Calculated properties

HfO₂(001) (monoclinic, aminated, 3.8 bridging NH₂ + 3.8 bridging OH per nm²), surface Hf atom (bonded to 6 O, and to F of the adsorbate; 1.6 Å below the adsorbate-free surface's top heavy atom) beside reacted HF (split into F (on Hf) and H (on N)), at a coverage of 0.95/nm² / r²SCAN+rVV10 (remark: the surface is metastable, as it has a lower form; other products may be lower) / d_min(Hf–O): 2.01 Å / maximum Hf–O bond length: 2.26 Å / bond length between surface Hf and adsorbate F: 2.17 Å